{"compound": "In6NiMgSr2", "space_group": "P-3m1, no. 164", "system": "(10-10)-oriented surface, 6.0 Å thin film", "method": "DFT-r2SCAN", "surface energy γ [J/m^2]": 0.67}